Simulation summary

Within PBE+D3, Sb2Te3 (No. 166) is found to have a lowest optical phonon at the zone centre (negative if imaginary) of 56.77 cm⁻¹.
Within GGA-PBE, MoRu2Al (No. 225) is found to have a lowest optical phonon at the zone centre (negative if imaginary) of 139.7 cm⁻¹.
Within PET-OMat-S (machine-learned potential), Fe2Cu2InAl (No. 187) is found to have a lowest optical phonon at the zone centre (negative if imaginary) of -64.92 cm⁻¹.
NiCu4 (R-3m) was studied in PET-OMat-S (machine-learned potential), where its lowest optical phonon at the zone centre (negative if imaginary) equals 69.78 cm⁻¹.
Within GGA-PBEsol, InBeN (No. 64) is found to have a lowest optical phonon at the zone centre (negative if imaginary) of 48.69 cm⁻¹.
Within MACE-MPA-0 (machine-learned potential), PbV3O8 (No. 65) is found to have a lowest optical phonon at the zone centre (negative if imaginary) of -134.2 cm⁻¹.
Within PET-OMat-S (machine-learned potential), NbWMoSi6 (No. 107) is found to have a lowest optical phonon at the zone centre (negative if imaginary) of 117.6 cm⁻¹.
Cu2Al3 (No. 164) was studied in EAM (force field), where its lowest optical phonon at the zone centre (negative if imaginary) equals 106.8 cm⁻¹.
CdZnF4 (No. 65) (uniaxial strain ∥ [100]: -3%) was studied in GGA-PBEsol, where its lowest optical phonon at the zone centre (negative if imaginary) equals -38.69 cm⁻¹, its mean electronic relative permittivity equals 2.620 and its long-wavelength refractive index (mean over directions) equals 1.619.
GaScN2 (No. 156) was studied in r²SCAN, where its lowest optical phonon at the zone centre (negative if imaginary) equals 151.3 cm⁻¹.
Within PBE+D3(BJ), Al4B4N4As3P (No. 187) (remark: doubtful) is found to have a lowest optical phonon at the zone centre (negative if imaginary) of 24.55 cm⁻¹.
CdInAlO4 (R3m) (on the lattice of MgInAlO4) was studied in PBEsol+U, where its lowest optical phonon at the zone centre (negative if imaginary) equals 54.18 cm⁻¹.
VOCl (Pmmn) was studied in SevenNet-0+D3(BJ) (machine-learned potential), where its lowest optical phonon at the zone centre (negative if imaginary) equals 63.38 cm⁻¹.
HfWO5 (No. 107) was studied in PET-OMAD-S (machine-learned potential), where its lowest optical phonon at the zone centre (negative if imaginary) equals -167.8 cm⁻¹.
Within GGA-PBEsol, Li2CuCl3 (P-3m1) is found to have a lowest optical phonon at the zone centre (negative if imaginary) of 48.22 cm⁻¹ and a mean electronic relative permittivity of 3.882.
Ga3SbAs2 (No. 156) was studied in GGA-PBE, where its lowest optical phonon at the zone centre (negative if imaginary) equals 44.76 cm⁻¹.
CuAu-ordered InGaSb2 was studied in PBE+D3(BJ), where its lowest optical phonon at the zone centre (negative if imaginary) equals 39.11 cm⁻¹.
MgZnO2 (No. 123) (biaxial ε∥ = -1.5%, (001) plane) was studied in vdW-DF-cx, where its lowest optical phonon at the zone centre (negative if imaginary) equals 186.8 cm⁻¹.
Al4P3As (No. 38) was studied in PET-OMAD-S+D3(BJ) (machine-learned potential), where its lowest optical phonon at the zone centre (negative if imaginary) equals 71.69 cm⁻¹.
CuBi2 (No. 139) was studied in PBE+D3(BJ), where its lowest optical phonon at the zone centre (negative if imaginary) equals 24.01 cm⁻¹.
Within PET-OMAD-S (machine-learned potential), Ag3Cu3Sn2 (No. 25) is found to have a lowest optical phonon at the zone centre (negative if imaginary) of 52.82 cm⁻¹.
NaLaSn2O6 (P4/mmm) was studied in GGA-PBEsol, where its lowest optical phonon at the zone centre (negative if imaginary) equals -72.18 cm⁻¹.
Within PW91, PtAl2 (No. 139) (biaxial ε∥ = -3%, (001) plane) is found to have a lowest optical phonon at the zone centre (negative if imaginary) of 185.5 cm⁻¹.
Cu2InGaO4 (No. 164) was studied in MACE-MPA-0 (machine-learned potential), where its lowest optical phonon at the zone centre (negative if imaginary) equals 44.72 cm⁻¹.
TiPtSi (No. 216) was studied in r²SCAN, where its lowest optical phonon at the zone centre (negative if imaginary) equals 255.9 cm⁻¹.
rhombohedral GeSe (R3m) was studied in PET-MAD-S 1.6 (machine-learned potential) (remark: doubtful: it relaxed to a cell whose proportions differ from the given one's by over 8%), where its lowest optical phonon at the zone centre (negative if imaginary) equals 127.7 cm⁻¹.
epsilon-FeSi (No. 198) (P = 8 GPa) was studied in r²SCAN, where its lowest optical phonon at the zone centre (negative if imaginary) equals 240.2 cm⁻¹.
Within PET-OMat-S (machine-learned potential), ZrTaCu2 (No. 99) is found to have a lowest optical phonon at the zone centre (negative if imaginary) of -48.38 cm⁻¹.
Within optB88-vdW, hcp Ru (No. 194) (+1% (0001) biaxial strain, out-of-plane dimension fixed) is found to have a lowest optical phonon at the zone centre (negative if imaginary) of 182.5 cm⁻¹.
ZrNbO4 (No. 12) was studied in GGA-PBEsol, where its lowest optical phonon at the zone centre (negative if imaginary) equals 87.29 cm⁻¹.
A sheet of TiS2 (on the lattice of TiSe2) was studied in GGA-PBE, where its lowest optical phonon at the zone centre (negative if imaginary) equals 60.03 cm⁻¹.
Within GFN1-xTB (tight binding), wurtzite InP ([11-20], [1-100] shear strain component = +2.25%) is found to have a lowest optical phonon at the zone centre (negative if imaginary) of 45.72 cm⁻¹.